diamond-cubic Ge (space group Fd-3m), interstitial Au, charge +1 / DFT-PBEsol / Au–Ge interatomic distance (6 closest Ge neighbours) 2.55 Å
zinc blende GeSi (space group F$\bar{4}$3m), $\mathrm{Au_{Si}}$, ordered host, defect in charge state -1 / DFT-r2SCAN (remark: rough, as its electronic state depends on the k-points) / Au–Ge interatomic distance (3 closest Ge neighbours) 2.45 Å / interatomic distance r(Au–Ge) to the 4th closest Ge atom 2.47 Å